Formula, System, Functional, Remark, Result
CH3OH(ad) → CH3O(ad) + H(ad) on Cp/Ir(211) (Cp precoverage 1.6 × 10¹⁴ cm⁻²), 1.82 nm² cell, r²SCAN+rVV10//rev-vdW-DF2, the same calculation in rev-vdW-DF2 missed its lab check on clean surfaces' barriers; any barrier to entering the layer is left out, transition-state energy referenced to the vapor-phase reactant -0.40 eV
the reaction Ru(CH2CHCHCH2)(PhEt)* → Ru(cyclo[C(CHCH3)CHCHCHCHCH])(CH2CHCHCH2)* + H* on Ru(0001) precovered with 7.5 CO per nm², "1.59 nm² cell, PhEt: ethylbenzene", RPBE//rev-vdW-DF2, -, "transition-state energy referenced to the vapor-phase reactant 3.82 eV; coverage-induced shift of the transition-state energy from its clean-surface value, both relative to the gas phase 3.66 eV"
the reaction Si3H8* → SiH3SiHSiH3* + H* on Si-terminated Mo3Si(110) precovered with 7.4 Br per nm², 1.35 nm² cell, RPBE//rev-vdW-DF2, the saddle has no imaginary mode on a rigid slab, transition-state energy referenced to the vapor-phase reactant 2.52 eV
splitting of adsorbed W(CH3)6 into adsorbed W(CH2)(CH3)5 and one H adatom on the Si-terminated (112) face of tetragonal WSi2 precovered with hydrogen at an areal density of 7.2 atoms/nm², 1.24 nm² cell, optB88-vdW//rev-vdW-DF2, "the same calculation in rev-vdW-DF2 missed its lab check on clean surfaces' barriers; any barrier to entering the layer is left out; only an estimate, as no saddle converged", transition-state energy referenced to the vapor-phase reactant 0.00 eV
reaction Sc(acac)3* → Sc(acac)2* + acac* on Al/Sc-terminated Al3Sc(111) precovered with 4.9 CH3 per nm², "2.03 nm² cell, acac: acetylacetonate", RPBE//rev-vdW-DF2, DFT didn't follow the whole path, transition-state energy referenced to the vapor-phase reactant 3.68 eV
reaction Cu(P(CH3)3)(Cp)* → Cu(cyclo[CCHCHCHCH])(P(CH3)3)* + H* on Al-terminated θ-CuAl2(001) precovered with 3.3 (Cp) per nm², 1.83 nm² cell, optB88-vdW//rev-vdW-DF2, "the same calculation in rev-vdW-DF2 missed its lab check on clean surfaces' barriers; the surface itself rearranges; the layer rearranges into a higher form than its reference, and a lower one may exist; the search may have missed a lower arrangement of the layer; any barrier to entering the layer is left out", transition-state energy referenced to the vapor-phase reactant -0.05 eV
MoO2I2* dissociation to MoO2I* + I* on CO/Mo(110) with 10.7 CO species/nm², 1.12 nm² cell, r²SCAN+rVV10//rev-vdW-DF2, "the same calculation in rev-vdW-DF2 missed its lab check on clean surfaces' barriers; the barrier may be too high, as the path starts above the reactants' lowest state; the saddle has no imaginary mode on a rigid slab; the layer rearranges into a higher form than its reference, and a lower one may exist", "transition-state energy referenced to the vapor-phase reactant -0.96 eV; coverage-induced shift of the transition-state energy from its clean-surface value, both relative to the gas phase 5.66 eV"
loss of H from Rh(acac)(CO)2* to give Rh(CH3C(O)CHC(CH2)O)(CO)2* and H* on Rh(211) precovered by O at 7.9 per nm², "1.78 nm² cell, acac: acetylacetonate", rev-vdW-DF2, "this method missed its lab check on clean surfaces' barriers; the layer rearranges into a higher form than its reference, and a lower one may exist", transition-state energy referenced to the vapor-phase reactant -0.59 eV
AlCl3* → AlCl2* + Cl* on Al/Ni-terminated NiAl(110) with 3.0 EtCp/nm² preadsorbed, 1.64 nm² cell, optB88-vdW//rev-vdW-DF2, the same calculation in rev-vdW-DF2 missed its lab check on clean surfaces' barriers; any barrier to entering the layer is left out, transition-state energy referenced to the vapor-phase reactant -0.96 eV
Si2Cl6* → 2 SiCl3* on Si-terminated NiSi2(111) with 7.8 nm⁻² of preadsorbed Cl, 1.15 nm² cell, RPBE//rev-vdW-DF2, "only an estimate, as no saddle converged", transition-state energy referenced to the vapor-phase reactant 2.90 eV
Si2H6* → 2 SiH3* over Si-terminated tetragonal MoSi2(112) bearing 19.4 Mo atoms/nm², 1.24 nm² cell, rev-vdW-DF2, "this method missed its lab check on clean surfaces' barriers; the surface itself rearranges; the layer rearranges into a lower form than its reference; the path may rise further; only an estimate, as no saddle converged; further bonds break past the saddle", transition-state energy referenced to the vapor-phase reactant -3.13 eV
decomposition of TaF5* to TaF4* + F* over aluminum-terminated Al3Ta(110) with preadsorbed hydrogen (17.2 atoms/nm²), 1.4 nm² cell, optB88-vdW//rev-vdW-DF2, the same calculation in rev-vdW-DF2 missed its lab check on clean surfaces' barriers; the surface itself rearranges; the search may have missed a lower arrangement of the layer; may include a further rebuilding of the surface; any barrier to entering the layer is left out, transition-state energy referenced to the vapor-phase reactant -0.83 eV
H loss from SiH3N(CH3)2* to form SiH2N(CH3)2* and H* on the Si-terminated (111) facet of C54-type TiSi2 already bearing 13.2 F adatoms per nm², 1.36 nm² cell, optB88-vdW//rev-vdW-DF2, "the same calculation in rev-vdW-DF2 missed its lab check on clean surfaces' barriers; the layer has a lower arrangement that the search missed; the barrier may be too high, as the path starts above the reactants' lowest state; the surface itself rearranges; counts from the reactant's rearranged layer; the top may be too high, as its layer is in a higher form than the reactant's; the search may have missed a lower arrangement of the layer; may include a further rebuilding of the surface; the layer is metastable; any barrier to entering the layer is left out", transition-state energy referenced to the vapor-phase reactant -0.42 eV
the reaction SiH3CH3* → SiH2CH3* + H* on Ni/Si-terminated NiSi(111) precovered with 5.2 CH3 per nm², 1.16 nm² cell, RPBE//rev-vdW-DF2, any barrier to entering the layer is left out; DFT didn't follow the whole path, transition-state energy referenced to the vapor-phase reactant 1.25 eV
reaction Co(iPr-amd)2* → Co(CH3CH(CH3)NC(CH2)NCH(CH3)CH3)(iPr-amd)* + H* on Si-terminated CoSi2(111) precovered with 4.0 I per nm², "1.49 nm² cell, iPr-amd: N,N'-diisopropylacetamidinate", rev-vdW-DF2, this method missed its lab check on clean surfaces' barriers; any barrier to entering the layer is left out, transition-state energy referenced to the vapor-phase reactant 0.09 eV